DFT results

TiSi2 (Fddd, #70), I interstitial migration, at rest I takes a site of Si and pushes that atom out, with a the shortest axis and c the longest, in the fastest direction, along [001]; r2SCAN+rVV10 + harmonic transition-state theory on rescaled r2SCAN geometries and vibrations (remark: not checked against measurements; the small cell strains the interstitial, raising its energy; the small cell strains the saddle, raising its energy; one saddle of the network is mostly a move of host atoms, with an assumed prefactor; one hop wasn't confirmed by a DFT saddle, so a barrier may be higher; most of the impurity would be trapped at vacancies, so a measured diffusivity would be lower); log10 of the diffusivity in m²/s (100 °C) -47.1; log10 of the diffusivity in m²/s (400 °C) -28.9; log10 of the diffusivity in m²/s (800 °C) -20.5; activation energy of diffusion (Arrhenius slope at 400 °C) 3.02 eV; log10 of the diffusion prefactor D0 in m²/s (400 °C) -6.3
NbSi2 (P6222, #180), B interstitial migration, in the slowest direction, along [001]; PBEsol + harmonic transition-state theory on rescaled r2SCAN geometries and vibrations (remark: not checked against measurements); log10 of the diffusivity in m²/s (100 °C) -38.5; log10 of the diffusivity in m²/s (400 °C) -23.9; log10 of the diffusivity in m²/s (800 °C) -17.2; activation energy of diffusion (Arrhenius slope at 400 °C) 2.42 eV; log10 of the diffusion prefactor D0 in m²/s (400 °C) -5.8
one carbon atom introduced into the amorphous Ru80P20 structure, mean over cells, no tunneling; RPBE + harmonic transition-state theory on rescaled r2SCAN geometries and vibrations (remark: not checked against measurements; for H in metallic glasses such barriers are mostly above the measured ones; a learned potential made the glass; may be off by several orders of magnitude); log10 of the diffusivity in m²/s (25 °C) -28.1; log10 of the diffusivity in m²/s (100 °C) -23.8; log10 of the diffusivity in m²/s (400 °C) -16.1
VN (P-6m2, #187), Cl interstitial migration, at rest Cl takes a site of N and pushes that atom out, in the slowest direction, within the (001) plane; RPBE + harmonic transition-state theory on rescaled r2SCAN geometries and vibrations (remark: not checked against measurements; the lowest interstitial has a host atom off its site, which may take a high barrier to reach; in the undisturbed crystal it would dissolve less, bind to vacancies much more strongly and perhaps move faster; the small cell strains the interstitial, raising its energy; the small cell strains the saddle, raising its energy; one saddle of the network is mostly a move of host atoms, with an assumed prefactor; a lower path may have been missed; most of the impurity would be trapped at vacancies, so a measured diffusivity would be lower); log10 of the diffusivity in m²/s (100 °C) -72.0; log10 of the diffusivity in m²/s (400 °C) -42.8; log10 of the diffusivity in m²/s (800 °C) -29.3; activation energy of diffusion (Arrhenius slope at 400 °C) 4.84 eV; log10 of the diffusion prefactor D0 in m²/s (400 °C) -6.6
RhSi (Pnma, #62), Br interstitial migration, at rest Br takes a site of Si and pushes that atom out, in the slowest direction, along [100]; r2SCAN+rVV10 + harmonic transition-state theory on rescaled r2SCAN geometries and vibrations (remark: not checked against measurements; the lowest interstitial has a host atom off its site, which may take a high barrier to reach; the small cell strains the interstitial, raising its energy; the small cell strains the saddle, raising its energy; a lower path may have been missed; most of the impurity would be trapped at vacancies, so a measured diffusivity would be lower); log10 of the diffusivity in m²/s (100 °C) -39.8; log10 of the diffusivity in m²/s (400 °C) -25.1; log10 of the diffusivity in m²/s (800 °C) -18.4; activation energy of diffusion (Arrhenius slope at 400 °C) 2.43 eV; log10 of the diffusion prefactor D0 in m²/s (400 °C) -7.0
Ni3Al (Pm-3m), Br migration by the interstitial mechanism, on the way Br takes a site of Ni and pushes that atom out; r2SCAN + harmonic transition-state theory (remark: not checked against measurements; run without spin, though r2SCAN would give the crystal moments; the small cell strains the interstitial, raising its energy; the small cell strains the saddle, raising its energy; most of the impurity would be trapped at vacancies, so a measured diffusivity would be lower); log10 of the diffusivity in m²/s (100 °C) -16.8; log10 of the diffusivity in m²/s (400 °C) -12.3; log10 of the diffusivity in m²/s (800 °C) -10.2; activation energy of diffusion (Arrhenius slope at 400 °C) 0.75 eV; log10 of the diffusion prefactor D0 in m²/s (400 °C) -6.7
MoSi2 (I4/mmm), F migration by the interstitial mechanism, in the fastest direction, within the (001) plane; PBEsol + harmonic transition-state theory on rescaled r2SCAN geometries and vibrations (remark: not checked against measurements; most of the impurity would be trapped at vacancies, so a measured diffusivity would be lower); log10 of the diffusivity in m²/s (100 °C) -11.5; log10 of the diffusivity in m²/s (400 °C) -9.3; log10 of the diffusivity in m²/s (800 °C) -8.3; activation energy of diffusion (Arrhenius slope at 400 °C) 0.36 eV; log10 of the diffusion prefactor D0 in m²/s (400 °C) -6.7
MoP (P-6m2, #187), F interstitial migration, in the slowest direction, within the (001) plane; r2SCAN + harmonic transition-state theory (remark: not checked against measurements); log10 of the diffusivity in m²/s (100 °C) -41.2; log10 of the diffusivity in m²/s (400 °C) -25.4; log10 of the diffusivity in m²/s (800 °C) -18.0; activation energy of diffusion (Arrhenius slope at 400 °C) 2.64 eV; log10 of the diffusion prefactor D0 in m²/s (400 °C) -5.6
Re (P63/mmc), O migration by the interstitial mechanism, in the slowest direction, within the (001) plane; RPBE + harmonic transition-state theory on rescaled r2SCAN geometries and vibrations (remark: the same calculation in r2SCAN missed its lab check on diffusivities; reaching this path from the most stable site may cost more); log10 of the diffusivity in m²/s (100 °C) -25.2; log10 of the diffusivity in m²/s (400 °C) -16.7; log10 of the diffusivity in m²/s (800 °C) -12.8; activation energy of diffusion (Arrhenius slope at 400 °C) 1.42 eV; log10 of the diffusion prefactor D0 in m²/s (400 °C) -6.1
RuO2 (P42/mnm, #136), N interstitial migration, at rest N takes a site of O and pushes that atom out; r2SCAN+rVV10 + harmonic transition-state theory on rescaled r2SCAN geometries and vibrations (remark: not checked against measurements; run without spin, though r2SCAN would give the crystal moments; most of the impurity would be trapped at vacancies, so a measured diffusivity would be lower); log10 of the diffusivity in m²/s (100 °C) -24.8; log10 of the diffusivity in m²/s (400 °C) -16.6; log10 of the diffusivity in m²/s (800 °C) -12.8; activation energy of diffusion (Arrhenius slope at 400 °C) 1.36 eV; log10 of the diffusion prefactor D0 in m²/s (400 °C) -6.5
WC (P-6m2, #187), Cl interstitial migration, at rest Cl takes a site of C and pushes that atom out, in the slowest direction, nearly isotropic; r2SCAN + harmonic transition-state theory (remark: not checked against measurements; the small cell strains the interstitial, raising its energy; the small cell strains the saddle, raising its energy; a lower path may have been missed; most of the impurity would be trapped at vacancies, so a measured diffusivity would be lower); log10 of the diffusivity in m²/s (100 °C) -73.0; log10 of the diffusivity in m²/s (400 °C) -43.5; log10 of the diffusivity in m²/s (800 °C) -29.8; activation energy of diffusion (Arrhenius slope at 400 °C) 4.90 eV; log10 of the diffusion prefactor D0 in m²/s (400 °C) -6.8
TiB2 (P6/mmm, #191), C interstitial migration, in the slowest direction, along [001]; r2SCAN+rVV10 + harmonic transition-state theory on rescaled r2SCAN geometries and vibrations (remark: not checked against measurements; one hop wasn't confirmed by a DFT saddle, so a barrier may be higher; most of the impurity would be trapped at vacancies, so a measured diffusivity would be lower; reaching this path from the most stable site may cost more); log10 of the diffusivity in m²/s (100 °C) -14.8; log10 of the diffusivity in m²/s (400 °C) -10.9; log10 of the diffusivity in m²/s (800 °C) -9.2; activation energy of diffusion (Arrhenius slope at 400 °C) 0.64 eV; log10 of the diffusion prefactor D0 in m²/s (400 °C) -6.1
one hydrogen atom introduced into the amorphous W2C structure, mean over cells, no tunneling; RPBE + harmonic transition-state theory on rescaled r2SCAN geometries and vibrations (remark: not checked against measurements; for H in metallic glasses such barriers are mostly above the measured ones; a learned potential made the glass; may be off by several orders of magnitude); log10 of the diffusivity in m²/s (25 °C) -21.4; log10 of the diffusivity in m²/s (100 °C) -18.4; log10 of the diffusivity in m²/s (400 °C) -13.0
Hf (P63/mmc, #194), C interstitial migration, in the fastest direction, nearly isotropic; RPBE + harmonic transition-state theory on rescaled r2SCAN geometries and vibrations (remark: the same calculation in r2SCAN missed its lab check on diffusivities); log10 of the diffusivity in m²/s (100 °C) -42.5; log10 of the diffusivity in m²/s (400 °C) -26.0; log10 of the diffusivity in m²/s (800 °C) -18.4; activation energy of diffusion (Arrhenius slope at 400 °C) 2.74 eV; log10 of the diffusion prefactor D0 in m²/s (400 °C) -5.5
NiSi2 (Fm-3m, #225), N interstitial migration; r2SCAN+rVV10 + harmonic transition-state theory on rescaled r2SCAN geometries and vibrations (remark: not checked against measurements); log10 of the diffusivity in m²/s (100 °C) -11.0; log10 of the diffusivity in m²/s (400 °C) -8.8; log10 of the diffusivity in m²/s (800 °C) -8.1; activation energy of diffusion (Arrhenius slope at 400 °C) 0.32 eV; log10 of the diffusion prefactor D0 in m²/s (400 °C) -6.4
ZrN (Fm-3m, #225), B interstitial migration, at rest B takes a site of N and pushes that atom out; r2SCAN+rVV10 + harmonic transition-state theory on rescaled r2SCAN geometries and vibrations (remark: not checked against measurements; most of the impurity would be trapped at vacancies, so a measured diffusivity would be lower); log10 of the diffusivity in m²/s (100 °C) -42.6; log10 of the diffusivity in m²/s (400 °C) -26.6; log10 of the diffusivity in m²/s (800 °C) -19.1; activation energy of diffusion (Arrhenius slope at 400 °C) 2.66 eV; log10 of the diffusion prefactor D0 in m²/s (400 °C) -6.6
Ta5N6 (P63/mcm, #193), O interstitial migration, in the fastest direction, along [001]; r2SCAN + harmonic transition-state theory (remark: not checked against measurements; the real crystal is probably full of vacancies, unlike this ideal one; a lower path may have been missed; most of the impurity would be trapped at vacancies, so a measured diffusivity would be lower); log10 of the diffusivity in m²/s (100 °C) -32.7; log10 of the diffusivity in m²/s (400 °C) -20.8; log10 of the diffusivity in m²/s (800 °C) -15.3; activation energy of diffusion (Arrhenius slope at 400 °C) 1.98 eV; log10 of the diffusion prefactor D0 in m²/s (400 °C) -6.0
one oxygen atom introduced into the amorphous W50Si20N30 structure, mean over cells, no tunneling; PBEsol + harmonic transition-state theory on rescaled r2SCAN geometries and vibrations (remark: not checked against measurements; an unconverged hop may be higher; for H in metallic glasses such barriers are mostly above the measured ones; a learned potential made the glass; may be off by several orders of magnitude); log10 of the diffusivity in m²/s (25 °C) -49.8; log10 of the diffusivity in m²/s (100 °C) -41.1; log10 of the diffusivity in m²/s (400 °C) -25.7
NbN (P-6m2, #187), Cl interstitial migration, at rest Cl takes a site of N and pushes that atom out, in the fastest direction, along [001]; PBEsol + harmonic transition-state theory on rescaled r2SCAN geometries and vibrations (remark: not checked against measurements; the small cell strains the interstitial, raising its energy; the small cell strains the saddle, raising its energy; a lower path may have been missed; most of the impurity would be trapped at vacancies, so a measured diffusivity would be lower; reaching this path from the most stable site may cost more); log10 of the diffusivity in m²/s (100 °C) -51.0; log10 of the diffusivity in m²/s (400 °C) -31.3; log10 of the diffusivity in m²/s (800 °C) -22.1; activation energy of diffusion (Arrhenius slope at 400 °C) 3.28 eV; log10 of the diffusion prefactor D0 in m²/s (400 °C) -6.7
one fluorine atom introduced into the amorphous Ta50N32O18 structure, mean over cells, no tunneling; RPBE + harmonic transition-state theory on rescaled r2SCAN geometries and vibrations (remark: not checked against measurements; a site's energy may be too low, if the glass itself settled; a cell of the glass isn't fully settled; the settled glass's own saddles weren't calculated, which makes the barrier unsure; a most stable site has a host atom moved to another place, and a lower one may have been missed; for H in metallic glasses such barriers are mostly above the measured ones; a learned potential made the glass; may be off by several orders of magnitude); log10 of the diffusivity in m²/s (25 °C) -54.8; log10 of the diffusivity in m²/s (100 °C) -45.1; log10 of the diffusivity in m²/s (400 °C) -28.0
TaN (P-6m2), Ar migration by the interstitial mechanism, at rest Ar takes a site of N and pushes that atom out, in the slowest direction, within the (001) plane; PBEsol + harmonic transition-state theory on rescaled r2SCAN geometries and vibrations (remark: not checked against measurements; the small cell strains the interstitial, raising its energy; a lower, broken-up form of the interstitial isn't counted; the small cell strains the saddle, raising its energy; a lower path may have been missed; most of the impurity would be trapped at vacancies, so a measured diffusivity would be lower; reaching this path from the most stable site may cost more); log10 of the diffusivity in m²/s (100 °C) -43.9; log10 of the diffusivity in m²/s (400 °C) -27.4; log10 of the diffusivity in m²/s (800 °C) -19.7; activation energy of diffusion (Arrhenius slope at 400 °C) 2.75 eV; log10 of the diffusion prefactor D0 in m²/s (400 °C) -6.8
TiAlN2 (I41/amd, #141), Ar interstitial migration, at rest Ar takes a site of N and pushes that atom out, in the fastest direction, within the (001) plane; RPBE + harmonic transition-state theory on rescaled r2SCAN geometries and vibrations (remark: not checked against measurements; the small cell strains the interstitial, raising its energy; the small cell strains the saddle, raising its energy; most of the impurity would be trapped at vacancies, so a measured diffusivity would be lower); log10 of the diffusivity in m²/s (100 °C) -37.3; log10 of the diffusivity in m²/s (400 °C) -23.7; log10 of the diffusivity in m²/s (800 °C) -17.4; activation energy of diffusion (Arrhenius slope at 400 °C) 2.27 eV; log10 of the diffusion prefactor D0 in m²/s (400 °C) -6.7
Ta2C (P-3m1, #164), F interstitial migration, in the fastest direction, within the (001) plane; RPBE + harmonic transition-state theory on rescaled r2SCAN geometries and vibrations (remark: not checked against measurements; one saddle of the network is mostly a move of host atoms, with an assumed prefactor); log10 of the diffusivity in m²/s (100 °C) -27.7; log10 of the diffusivity in m²/s (400 °C) -18.1; log10 of the diffusivity in m²/s (800 °C) -13.7; activation energy of diffusion (Arrhenius slope at 400 °C) 1.60 eV; log10 of the diffusion prefactor D0 in m²/s (400 °C) -6.2
IrO2 (P42/mnm, #136), I interstitial migration, in the slowest direction, within the (001) plane; RPBE + harmonic transition-state theory on rescaled r2SCAN geometries and vibrations (remark: not checked against measurements; the small cell strains the interstitial, raising its energy; in at least one functional the barrier is too small to resolve; most of the impurity would be trapped at vacancies, so a measured diffusivity would be lower; reaching this path from the most stable site may cost more); log10 of the diffusivity in m²/s (100 °C) -27.1; log10 of the diffusivity in m²/s (400 °C) -17.9; log10 of the diffusivity in m²/s (800 °C) -13.7; activation energy of diffusion (Arrhenius slope at 400 °C) 1.53 eV; log10 of the diffusion prefactor D0 in m²/s (400 °C) -6.5